DFT results

Crystal; Symmetry; Case; Theory; Remark; Density of states within about 0.2 eV of the Fermi level [states/eV per atom]
TiHfCN(11-20); R3m, #160; 6.3 Å thick; DFT (r2SCAN); doubtful; 0.395